Computed values

## trigonal hafnium titanium vanadium nitride (HfTiVN<sub>3</sub>) (P3m1, No. 156)
PET-OMat-S (machine-learned potential) results
remark: without LO-TO splitting
top zone-centre optical mode: 553 cm^-1